formula  symmetry  case  method  remark  result
AgCuZnSnTe₄  I4̄  neutral missing zinc atom (v_Zn), μ_Zn at the Zn-rich limit  DFT-r2SCAN  -  defect formation energy 1.53 eV
NiVTe2  Pmna  -  DFT-r2SCAN  another defect is cheaper  energy of the cheapest swap of two unlike atoms 1.42 eV